r²SCAN run on Zr5AgSn3 (P63/mcm), (11-22) surface finished: surface energy σ = 1.5 J/m^2
r²SCAN run on NiTi2O5 (Cmcm) finished: largest local moment = 1.61 μB, magnetization = 0.00 T, min(E_non-FM) − EFM = -4 meV per magnetic atom
r²SCAN run on CsAsTeO6 (Imma) finished: bulk modulus B = 146 GPa
r²SCAN run on HfMnFe4 (F-43m) finished: average volume per atom = 13 Å^3/atom
r²SCAN run on FeBeB (Cmcm) finished: density ρ = 5.24 g/cc, energy relative to competing phases = 47 meV per atom, cohesion energy = 5.10 eV/atom, DOS at EF = 0.26 per eV per atom
r2SCAN+rVV10 run on Cd4SeS3 (Pmn21) finished: net spin moment = 0.0 μB/atom
r²SCAN run on TiTaRu2 (Fm-3m), (110) surface plane finished: surface energy σ = 2.3 J/m^2
HSE06 run on Cd3Te2Se (Cc) finished: average volume per atom = 33 Å^3/atom
r2SCANh run on LaPdBi (F-43m) finished: heat of formation = -1.2 eV/atom
r²SCAN run on Y4PdGa3 (Pmm2) finished: heat of formation = -0.8 eV/atom
r²SCAN run on Mg3Rh4Pb (R-3m), (0001) surface plane finished: surface energy σ = 1.7 J/m^2
r²SCAN run on CaMo6Se8 (R-3) finished: heat of formation = -0.8 eV/atom
AFQMC on cohesion (with the RPA's size correction) run on InGaAsP (R3m) finished: AFQMC cohesive energy = 3.35 eV/atom, ratio of the correlation contribution to the total cohesive energy = 49 %
r²SCAN run on MgB2C2 (Cmce) finished: shear modulus μ = 112 GPa, Young's modulus = 274 GPa
r²SCAN run on Os5AlSi4 (P4/mmm) finished: density ρ = 14.16 g/cc, energy relative to competing phases = 5 meV per atom, cohesion energy = 6.69 eV/atom, DOS at EF = 0.27 per eV per atom
r²SCAN run on Nb5N6 (P63/mcm) finished: density ρ = 7.45 g/cc, energy relative to competing phases = -33 meV per atom, cohesion energy = 6.82 eV/atom, DOS at EF = 0.41 per eV per atom